Co₂Al₃ (I4/mmm), at 3 gigapascals / DFT (PBEsol) / relative volume change -1.805 %
NiCu (P3m1), at 2 gigapascals / DFT (PBEsol) / relative volume change -1.006 %